{"formula": "the reaction acac* + HCOOH* → Hacac* + HCOO* on Rh(100)", "case": "Hacac: acetylacetone (enol), acac: acetylacetonate", "xc": "r²SCAN+rVV10//rev-vdW-DF2", "remark": "the same calculation in rev-vdW-DF2 missed its lab check; a lower minimum lies just before the saddle; the top lies below the separated reactants or products", "activation barrier from reactants adsorbed at infinite separation [eV]": -0.15}
{"formula": "reaction Ru(EtCp)(dmpd)* + O* → Ru(dmpd)* + cyclo[C(CH2CH3)(O)CHCHCHCH]* on Ru(10-15) precovered with 5.9 O per nm²", "case": "1.69 nm² cell, dmpd: 2,4-dimethylpentadienyl", "xc": "r²SCAN+rVV10//rev-vdW-DF2", "remark": "the same calculation in rev-vdW-DF2 missed its lab check on clean surfaces' barriers; the layer rearranges into a higher form than its reference, and a lower one may exist; the barrier may be far too high, as the path may not begin at the reactant's lowest pose; the search may have missed a lower arrangement of the layer; the barrier may be too low, as DFT didn't follow the whole path; DFT didn't follow the whole path; the saddle is mainly another motion than the bond's breaking", "activation barrier from reactants adsorbed at infinite separation [eV]": 3.56}